Computed values

| Formula | Case | Method | Remark | Onset energy of the oxygen K-edge NEXAFS spectrum at the 0.25 Mb level [eV] | Intensity-weighted mean energy of the O K-edge absorption (528–548 eV) [eV] | Location of the 1st of 3 maxima in the O K-edge absorption cross-section [eV] | Absorption peak position E_peak at the O K edge (peak 2 of 3) [eV] | Energy of the 3rd of 3 absorption maxima at the oxygen K edge [eV] |
|---|---|---|---|---|---|---|---|---|
| low-density amorphous InGaZnO₄ (4.75 g/cm³) | O atom (neighbours Ga at 1.79 Å (which has 4 O), Zn at 1.90 Å (4 O), Zn at 1.92 Å (4 O)), quenched sample no. 4, free of defects, convolved with a 1 eV broadening function, energies calibrated on the observed peak of ZnO | r2SCAN with a full core hole | such values missed their lab check; a learned potential made the glass | 532.09 | 538.84 | 534.6 | 536.0 | 541.1 |